{"formula": "rock-salt TiC", "sg": "Fm-3m", "case": "(001) surface, 6.4 Å film", "xc": "r2SCAN meta-GGA", "density of states N(E) averaged over approximately EF ± 0.2 eV [states/eV per atom]": 0.169}
{"formula": "ordered Hf0.5Ti0.5O2", "sg": "C2/m", "case": "(100) surface plane, 10.0-Å-thick slab", "xc": "r2SCAN meta-GGA", "VBM depth below vacuum [eV]": 6.3}
{"formula": "Cd3Hg2S4Se", "sg": "R3m", "xc": "PBE0", "computed band gap [eV]": 1.5}
{"formula": "Ru2Ir", "sg": "Immm", "case": "(100) surface plane, 5.4-Å-thick slab", "xc": "RPBE", "work function [eV]": 4.2}